According to PBEsol on r2SCAN+rVV10 geometries, an unsupported (101) nanosheet comprising 6 cationic layers of t-Hf0.5Zr0.5O2 (P42/nmc) (indexed on a 3.6 × 3.6 × 5.2 Å cell, Hf and Zr in alternate planes, bare, doped with 1 Ce for Hf per 45 Å² cell, dopants in the middle layers) (remark: not checked against measurements) has an energy of solution per Ce ion, fluorite CeO2 taken up, monoclinic HfO2 given off of 0.228 eV per Ce and a magnitude of the doping-induced change in the vacuum-level step of 0.00 eV.